Calculated properties

compound, symmetry, case, method, surface energy [J/m2]
RhMn3, "Pm-3m, no. 221", "(111)-oriented surface, 8.2 Å slab", PET-OMat-S (machine-learned potential), 2.15
PtSeTe, "C2/m, no. 12", "(010)-oriented surface, 6.0 Å slab", PET-OMat-S (machine-learned potential), 0.68